Simulation summary

SnMgAg2Te4 in I-42m, no. 121 was studied in r²SCAN+rVV10, where its calculated minimum direct band gap equals 0.40 eV. Zn4InP5 in P21/m was studied in r²SCAN+rVV10, where its calculated minimum direct band gap equals 0.23 eV. Within r²SCAN+rVV10, MgSeO3 (magnesium selenite) in Pnma, no. 62 is found to have a calculated minimum direct band gap of 4.92 eV. WCs4S5 in P2_13, no. 198 was studied in HSE, where its calculated minimum direct band gap equals 1.53 eV and its calculated fundamental gap including spin–orbit effects equals 1.47 eV. RbLiO2 in C2/m was studied in HSE, where its calculated minimum direct band gap equals 4.46 eV. Sc2O3 (scandium sesquioxide) in Pnma, no. 62 (NSP calculation) was studied in r²SCAN, where its calculated minimum direct band gap equals 3.46 eV. In the lab, Sc2O3 (cubic, Ia-3) shows a band gap of 6.0 eV. Within r²SCAN, Ga6RuMn in Pmn2_1, no. 31 is found to have a calculated minimum direct band gap of 0.23 eV. half-Heusler BiMgLi in F-43m, no. 216 was studied in HSE, where its calculated minimum direct band gap equals 0.75 eV. In experiments on it, the band gap is 0.4 eV (antifluorite type). Within HSE, Mn2SiO4 in I-42d is found to have a calculated minimum direct band gap of 4.20 eV. Within r²SCAN+U, V2TiO6 in C2/m, no. 12 is found to have a calculated minimum direct band gap of 0.78 eV. HgZnF4 in I41/a was studied in HSE, where its calculated minimum direct band gap equals 4.18 eV and its calculated fundamental gap including spin–orbit effects equals 3.86 eV. Al2FeCu2LiO6 in R-3m, no. 166 was studied in r²SCAN+U, where its calculated minimum direct band gap equals 1.44 eV. Lu4O5 in C2, no. 5 was studied in r²SCAN, where its calculated minimum direct band gap equals 0.60 eV. Ge6AsTe6Br3 in R3m was studied in HSE, where its calculated minimum direct band gap equals 1.07 eV and its calculated fundamental gap including spin–orbit effects equals 0.91 eV. Within HSE, NaLiMn2As2 in P4/nmm is found to have a calculated minimum direct band gap of 1.74 eV. V2LaBaO6 in P4/nmm, no. 129 was studied in r²SCAN+U, where its calculated minimum direct band gap equals 0.79 eV.